First-principles data

When BaBe2(BO3)F3 [No. 173] is calculated with r2SCAN+rVV10, the formation energy per atom is -3.4 eV/atom.
When the (001) surface of NaCr2OF5 [Pmc21] is calculated with r2SCAN+U, the γ_surf is 1.0 J/m2.
When BaMg2Sn [No. 63] is calculated with DFT (r2SCAN), the formation energy per atom is -0.4 eV/atom.
We ran DFT (r2SCAN) on RhPt3Zn4 [No. 123] and found that its formation energy per atom is -0.6 eV/atom.